Computed values

With LAK on r2SCAN geometries, we obtain for an O atom (of a hydroxyl; neighbours Ga at 2.06 Å (which has 6 O), Ga at 2.08 Å (4 O), In at 2.23 Å (6 O); H at 1.034 Å; 1.03 Å from the defect) at interstitial H (charge -1; as a hydroxyl; nearest metals In at 2.5 Å, In at 2.5 Å, Ga at 2.5 Å, Ga at 2.6 Å and In at 2.6 Å) in a-In-Ga-O (cation ratio In:Ga = 1:2) (remark: such values missed their lab check; a learned potential made the glass; metals trap two of the electrons, and in HSE06 such forms are almost never as stable as charge +1) a quadrupole coupling C_Q of ¹⁷O of -2.79 MHz and a field-gradient asymmetry η of 0.74.